PET-OMat-S (machine-learned potential) run on MnFe2PdB2 (Cmm2), +1% biaxial strain in the (100) plane finished: strain energy = 1.923 meV/atom, direction-averaged in-plane stress σip (positive for tension) = 3.081 GPa
rev-vdW-DF2 run on 1T-TiS2, ε_biax = +2% in the (0001) plane, all other strains zero finished: strain energy = 6.424 meV/atom, direction-averaged in-plane stress σip (positive for tension) = 2.955 GPa
Stillinger-Weber (force field) run on Cd3ZnS4 (P-43m), +1% biaxial strain in the (001) plane finished: strain energy = 1.749 meV/atom, direction-averaged in-plane stress σip (positive for tension) = 1.165 GPa
LAK run on Zr2GeSiS2 (P-4m2), -1.6% biaxial strain in the (001) plane finished: strain energy = 8.448 meV/atom, direction-averaged in-plane stress σip (positive for tension) = -4.562 GPa
MACE-MPA-0 (machine-learned potential) run on TiTaWVC2 (Pm), +0.75% uniaxial strain along [100] finished: strain energy = 0.627 meV/atom, tension-positive uniaxial stress = 2.127 GPa
SevenNet-l3i5 (machine-learned potential) run on La2ScIn9 (P-3m1), +2% biaxial strain parallel to (0001) finished: strain energy = 4.015 meV/atom, direction-averaged in-plane stress σip (positive for tension) = 1.205 GPa
DFT-PBEsol run on chalcopyrite CuGaS2 (I-42d), -1.2% biaxial strain in the (100) plane finished: strain energy = 1.807 meV/atom, direction-averaged in-plane stress σip (positive for tension) = -1.246 GPa
optB88-vdW run on h-BN (P63/mmc), +1% biaxial strain in the (0001) plane, other dimensions held finished: strain energy = 5.919 meV/atom, direction-averaged in-plane stress σip (positive for tension) = 10.05 GPa